When Ca2RhCuGa [Imm2] is calculated with AM05 (remark: doubtful: it includes the strain energy of another functional's geometry), the ΔE_f is -0.4 eV/atom. When SrFe2O6 [P-31m] is calculated with SevenNet-l3i5 (machine-learned potential) (remark: not the ground state), the bulk modulus is 82 GPa.